Calculated properties

| Crystal | System | Theory | Remark | Thermochemical onset at 0 K [eV] |
|---|---|---|---|---|
| ion-pair production in the gas phase (e + AlF2 → AlF⁺ + F⁻ + e) | - | B2GP-PLYP-D3(BJ)//ωB97X-D3(BJ) | not checked against measurements | 10.76 |
| gas-phase ion-pair formation e⁻ + GaMe(OH)2 → Ga(OH)2⁻ + CH3⁺ + e⁻ | - | B2GP-PLYP-D3(BJ)//ωB97X-D3(BJ) | not checked against measurements | 10.96 |
| ion-pair production in the gas phase (e + RhFCl → RhCl⁺ + F⁻ + e) | - | ωB97M-V//ωB97X-D3(BJ) | not checked against measurements | 9.61 |
| gas-phase dissociative electron attachment e⁻ + WCp(CO)2(NO) → WCp(CO)2 + NO⁻ | - | ωB97M-V//ωB97X-D3(BJ) | not checked against measurements; far from the other functionals; a ground state's spin is unsure | 3.64 |
| ion-pair production in the gas phase (e + WCl4 → WCl3⁺ + Cl⁻ + e) | - | r²SCAN-D4//ωB97X-D3(BJ) | not checked against measurements; a ground state's spin is unsure | 8.52 |
| Cl⁺ fragment ion production via e⁻ + SnCl3(NiPr2) → SnCl2(NiPr2) + Cl⁺ + 2e⁻ in the gas phase | - | B2GP-PLYP-D3(BJ)//ωB97X-D3(BJ) | not checked against measurements | 16.14 |
| gas-phase ion-pair formation e⁻ + SiCl2(OEt) → SiCl2⁻ + OEt⁺ (rearranged) + e⁻ | - | B2GP-PLYP-D3(BJ)//ωB97X-D3(BJ) | not checked against measurements | 8.23 |
| gas-phase dissociative ionization e⁻ + GaCl2(NEt2) → GaCl2⁺ + NEt2 + 2 e⁻ | - | ωB97M-V//ωB97X-D3(BJ) | not checked against measurements | 11.23 |
| CH2CCl⁻ + H dissociation channel of electron attachment to an isolated C2H3Cl molecule | parent molecule: chloroethylene | PBE0-D3(BJ)//ωB97X-D3(BJ) | not checked against measurements | 2.94 |
| gas-phase dissociative ionization e⁻ + GaMe(O2CH) → GaMe + O2CH⁺ (rearranged) + 2 e⁻ | - | PBE0-D3(BJ)//ωB97X-D3(BJ) | not checked against measurements | 10.74 |
| CrCl2⁻ + O dissociation channel of electron attachment to an isolated CrOCl2 molecule | - | CCSD(T)//ωB97X-D3(BJ) | not checked against measurements; some of this molecule's thresholds have a large triples correction | 2.51 |
| IrI(CO)2⁻ + CO⁺ ion-pair channel of gas-phase IrI(CO)3 under electron impact | - | PBE0-D3(BJ)//ωB97X-D3(BJ) | not checked against measurements | 13.44 |
| the gas-phase ion-pair formation e⁻ + Sb(NMe2) → Sb⁻ + NMe2⁺ + e⁻ | - | B2GP-PLYP-D3(BJ)//ωB97X-D3(BJ) | not checked against measurements; a ground state's spin is unsure; the ion is taken intact, though it has a lower isomer | 9.75 |
| O⁺ fragment ion production via e⁻ + Sn(O)H → SnH + O⁺ + 2e⁻ in the gas phase | - | B2GP-PLYP-D3(BJ)//ωB97X-D3(BJ) | not checked against measurements | 17.07 |
| the gas-phase dissociative electron attachment e⁻ + SiCl2(OMe2) → SiCl2⁻ + Me2O | - | PBE0-D3(BJ)//ωB97X-D3(BJ) | not checked against measurements | -0.64 |
| H⁺ fragment ion production via e⁻ + CH2FI → CHFI + H⁺ + 2e⁻ in the gas phase | - | CCSD(T)//ωB97X-D3(BJ) | - | 17.80 |
| F⁺ fragment ion production via e⁻ + SiHFCl → SiHCl + F⁺ + 2e⁻ in the gas phase | - | r²SCAN-D4//ωB97X-D3(BJ) | not checked against measurements | 22.92 |
| the gas-phase ion-pair formation e⁻ + W(iPr)Cl5 → WCl5⁻ + iPr⁺ + e⁻ | - | r²SCAN-D4//ωB97X-D3(BJ) | not checked against measurements | 5.07 |
| gas-phase dissociative electron attachment e⁻ + SiMe2(OSiMe3) → SiMe(OSiMe3)⁻ + CH3 | - | ωB97M-V//ωB97X-D3(BJ) | not checked against measurements | 2.09 |
| gas-phase electron–WHF5 collision process yielding the WF5⁺ fragment ion, a neutral H atom and 2 free electrons | - | PBE0-D3(BJ)//ωB97X-D3(BJ) | not checked against measurements | 10.97 |
| the gas-phase dissociative electron attachment e⁻ + Ta(NMe2)2 → Ta(NMe2)⁻ + NMe2 | - | ωB97M-V//ωB97X-D3(BJ) | not checked against measurements | 3.72 |
| gas-phase dissociative ionization e⁻ + MeC≡CMe → CH3CC⁺ (rearranged) + CH3 + 2 e⁻ | parent molecule: 2-butyne | B2GP-PLYP-D3(BJ)//ωB97X-D3(BJ) | this method's mean absolute error is over its lab check's limit | 14.04 |
| gas-phase dissociative ionization e⁻ + WCpH2 → WCpH⁺ + H + 2 e⁻ | - | ωB97M-V//ωB97X-D3(BJ) | not checked against measurements; a ground state's spin is unsure | 9.42 |
| gas-phase ion-pair formation e⁻ + Si(vinyl)F2 → SiF2⁻ + C2H3⁺ + e⁻ | - | B2GP-PLYP-D3(BJ)//ωB97X-D3(BJ) | not checked against measurements | 10.45 |
| gas-phase dissociative electron attachment e⁻ + SiMe(OMe)3 → SiMe(OMe)2 + OCH3⁻ | - | CCSD(T)//ωB97X-D3(BJ) | not checked against measurements | 3.80 |
| the gas-phase dissociative ionization e⁻ + 1-C4F8 → CF3CFCFCF2 + F⁺ + 2 e⁻ | parent molecule: octafluoro-1-butene | ωB97M-V//ωB97X-D3(BJ) | - | 21.95 |
| gas-phase ion-pair formation e⁻ + TaF5(py) → TaF5⁻ + pyridine⁺ + e⁻ | py: pyridine | PBE0-D3(BJ)//ωB97X-D3(BJ) | not checked against measurements | 9.23 |
| gas-phase ion-pair formation e⁻ + Hf(CH2tBu)Cl3 → HfCl3⁻ + CH2tBu⁺ (rearranged) + e⁻ | - | B2GP-PLYP-D3(BJ)//ωB97X-D3(BJ) | not checked against measurements | 8.44 |
| OsOCl2 + O⁻ channel of DEA to gaseous OsO2Cl2 | - | B2GP-PLYP-D3(BJ)//ωB97X-D3(BJ) | not checked against measurements | 3.57 |
| gas-phase dissociative electron attachment e⁻ + Mo(O)Et → MoO + C2H5⁻ | - | CCSD(T)//ωB97X-D3(BJ) | not checked against measurements; some of this molecule's thresholds have a large triples correction | 2.96 |
| gas-phase dissociative ionization e⁻ + AlH2(vinyl) → AlH(vinyl)⁺ + H + 2 e⁻ | - | r²SCAN-D4//ωB97X-D3(BJ) | not checked against measurements | 10.23 |
| gas-phase dissociative electron attachment e⁻ + InMe3(NCMe) → InMe2(NCMe) + CH3⁻ | NCMe: acetonitrile | PBE0-D3(BJ)//ωB97X-D3(BJ) | not checked against measurements | 2.77 |